| Compound | Space group | System | Method | Remark | ⟨ε∞⟩ | Directionally averaged long-wavelength refractive index |
|---|---|---|---|---|---|---|
| TiNiSi | F-43m | -0.8% [111] uniaxial strain | GGA-PBE | doubtful | 21.61 | 4.649 |